DFT results

crystal & space group & method & density of states at the Fermi level [per eV per atom] \\
\hline
Y3MgIn2 & P4/mmm & r²SCAN & 0.55 \\
CaLa6Mg5 & Cmmm & r²SCAN & 1.02 \\
Sc4FeSe & Pnma & r²SCAN & 0.64 \\
Cu6 Ga2 Zn1 & C2/m, No. 12 & r²SCAN & 0.25 \\